Within ωB97X-D3(BJ), gaseous CrCp(CO)2(NO)⁺ (doublet, cation of: dicarbonyl(cyclopentadienyl)(nitrosyl)chromium) is found to have a Hirshfeld-integrated spin density on each CO fragment of 0.06 and a Hirshfeld α−β population summed over the NO ligand of -0.76.